DFT results

RPBE run on N at the Σ3 (112)[1-10] coherent twin boundary in bcc Mo, solute concentration per unit boundary area: 1.37 nm⁻² (remark: the same calculation in r2SCAN missed its lab check) finished: segregation energy from its most stable site in bulk Mo (negative if bound) (most stable site) = -1.34 eV